Simulation summary

HSE06 predicts that a Zr atom occupying an Al lattice site (Zr<sub>Al</sub>) in ordered AlSb<sub>0.5</sub>As<sub>0.5</sub> (space group P-4m2) (ordered alloy) has a distance from the Zr atom to its nearest neighbour, As (charge +1) of 2.60 Å, a displacement of the Zr atom from the lattice site (charge +1) of 0.16 Å, a distance from the Zr atom to its nearest neighbour, As (charge 0) of 2.63 Å and a displacement of the Zr atom from the lattice site (charge 0) of 0.34 Å.